Computed values

Calculations on TiRhCu2 in I4/mmm with r²SCAN+rVV10 yield a crystallographic density Dx of 8.99 g/cm³, a decomposition energy ΔEd (compound minus competing phases) of -11 meV atom⁻¹, a cohesion energy of 5.16 eV per atom and an electronic DOS g(EF) of 0.43 per eV per atom.
With r2SCAN, we obtain for a (111)-oriented surface of RuCuAl2 in P4/mmm a surface energy per unit area of 1.71 J m⁻².